First-principles data

* Ag₂SiTe₃ [#8], silver-site gold, 1 out of 12: OFR2 (remark: doubtful: it includes the strain energy of another functional's geometry) ΔE_sub 0.24 eV
* AgCu4Sn [F-43m], Ge substituting for Sn, 1 in 4: PET-OMAD-S (machine-learned potential) ΔE_sub 0.50 eV